{"compound": "SnCl3", "space_group": "C2/m", "method": "HSE06+D3", "volume [Å^3/atom]": 37.8}
{"compound": "SnTi3", "space_group": "Cmcm", "method": "PBEsol", "volume [Å^3/atom]": 17.3}
{"compound": "Bi2Na2O2SSe", "space_group": "P4mm", "system": "+0.75% [001] uniaxial strain", "method": "LDA", "volume [Å^3/atom]": 18.7}
{"compound": "InAl3P2As2", "space_group": "R3m", "system": "at 6 GPa", "method": "r2SCAN", "volume [Å^3/atom]": 21.5}
{"compound": "ordered Cd0.5Hg0.5S0.5Te0.5", "space_group": "Pmm2", "system": "biaxially strained by -0.8% in the (001) plane", "method": "Stillinger-Weber (force field)", "volume [Å^3/atom]": 28.8}
{"compound": "AlAgZr2", "space_group": "Pmmm", "method": "MS-B86bl", "volume [Å^3/atom]": 19.5}
{"compound": "InMn", "space_group": "P6/mmm", "method": "HSE06", "volume [Å^3/atom]": 22.7}
{"compound": "Pb2AlTaO6", "space_group": "P4/mmm", "method": "MACE-MPA-0 (machine-learned potential)", "volume [Å^3/atom]": 12.7}